InNiBi (F-43m, #216) by MACE-MPA-0 (machine-learned potential) => bulk modulus B_0 66 GPa
HfTiIr4Ga2 (Cmmm) by DFT (r2SCAN) => bulk modulus B_0 244 GPa
Y3PtGa3Sn2 (P-62m, #189) by MACE-MPA-0 (machine-learned potential) => bulk modulus B_0 69 GPa
V4AuSiC2 (P-6m2, #187) by DFT (PBEsol) => bulk modulus B_0 216 GPa
Ag10Zn2AsP (I4/mmm, #139) by PET-OMat-S (machine-learned potential) => bulk modulus B_0 77 GPa
TaPt2 (I4/mmm, #139) by DFT (PBEsol) => bulk modulus B_0 278 GPa
LiInSe2 (I41/amd, #141) by DFT (PBEsol) => bulk modulus B_0 44 GPa
Y3Pd2Ga (P4/mmm, #123) by DFT (PBEsol) => bulk modulus B_0 87 GPa